Formula, Symmetry, System, Functional, Result
ZnMgO2, C2/c, -, MACE-MPA-0 (machine-learned potential), total-energy difference E − E(ordered C2/m) 0.123 meV per atom
Na5Cl4Br, R-3m, "biaxially strained by -2.25% in the (0001) plane, cell otherwise fixed", optB88-vdW, direction-averaged in-plane stress σip (positive for tension) -1.583 GPa